DFT results

Task: estimate the r²SCAN result for tricesium phosphate (Cs₃PO₄) (Pnma, orthorhombic).
Answer: elastic constant C11 51.2 GPa, elastic constant C12 26.4 GPa, elastic constant C13 25.3 GPa, elastic constant C22 43.9 GPa, elastic constant C23 22.9 GPa and elastic constant C33 41.4 GPa

Q: What does r2SCAN+rVV10 give for K3AgPu2S6 (C2/m)?
A: The per-atom electron population of the occupied K(3p) states is 6.0, the potassium 3p band centre (filled states only, valence band top at zero) is -13.38 eV, the per-atom electron population of the occupied Ag(4d) states is 9.9, the silver 4d band centre (filled states only, valence band top at zero) is -2.78 eV, the per-atom electron population of the occupied Pu(6d) states is 2.4 and the per-atom electron population of the occupied Pu(5f) states is 5.0.

Task: estimate the r²SCAN result for HfTaNi6 (P-6m2).
Answer: imaginary part of the dielectric constant due to interband transitions at 3 eV 20 and imaginary part of the dielectric constant due to interband transitions at 5 eV 11

Task: estimate the r²SCAN result for MnRhIr₄ (C2/m, monoclinic) (remark: metallic, and in good metals electrons carry most of the heat).
Answer: Pugh's ratio B/G 1.67, longitudinal sound velocity 5.42 km/s, transverse sound velocity 3.12 km/s, average sound velocity 3.47 km/s, Debye temperature (Θ_D) 429 K and theoretical minimum κ_L 1.1 W/(m·K)

Task: estimate the r2SCAN+rVV10 result for Na₂RuBr₆ (P2₁/c, monoclinic).
Answer: E_f -0.99 eV atom⁻¹

Task: estimate the r2SCAN+rVV10 result for La₆IrP₂Se₃ (C2/m, monoclinic).
Answer: La–Ir nearest-neighbor distance 2.86 Å, La–P nearest-neighbor distance 2.95 Å and La–Se nearest-neighbor distance 3.09 Å

Q: What does r²SCAN give for TlBaScF₆ (P312, trigonal)?
A: The thallium electric field gradient (V_zz) is 10.1 ×10²¹ V/m², the thallium electric field gradient (EFG) asymmetry parameter is 0.00, the barium electric field gradient (V_zz) is 2.46 ×10²¹ V/m², the barium electric field gradient (EFG) asymmetry parameter is 0.00, the unsigned quadrupole coupling constant (QCC) of Ba is 14.1 MHz and the Ba NQR frequency ν_NQR (highest line) is 7.03 MHz.

Q: What does r²SCAN give for CaNiPdAl₅ (Imm2, orthorhombic)?
A: The σ_abs/V for a small spherical nanoparticle in water at λ = 400–700 nm is 15 μm²/μm³ and the σ_abs/V for a small spherical nanoparticle in water at λ = 700–1350 nm is 5.6 μm²/μm³.

Task: estimate the r²SCAN result for ordered Mg₀.₅Cd₀.₅Te₀.₅Se₀.₅ (R3m, rhombohedral).
Answer: E_g (r2SCAN, no SOC) 1.56 eV

Task: estimate the r²SCAN result for CaHf2N3 (P63/mmc).
Answer: g(E_F) 0.18 per eV per atom

Task: estimate the r2SCAN+rVV10 shifted to the HSE06 gap result for Na3NdTm2Se6 (C2/m).
Answer: refractive index extrapolated to infinite wavelength 2.37, ion-clamped dielectric constant 5.61, refractive index at 589 nm 2.52, double refraction at long wavelengths 0.135, birefringence (λ = 589 nm) 0.183 and Abbe number 11

Q: What does r2SCAN+rVV10 give for C₉H₆Cd₂Cl₃N₇ (P2₁, monoclinic)?
A: The density of states effective mass for electrons is 3.9 m0, the effective DOS N_c (T = 300 K) is 1.9e+20 per cm³, the splitting between the lowest and second-lowest conduction bands is 0.24 eV, the hole effective mass is 13 m0, the m_dh* is 9.0 m0 and the N_v at 300 K is 6.8e+20 per cm³.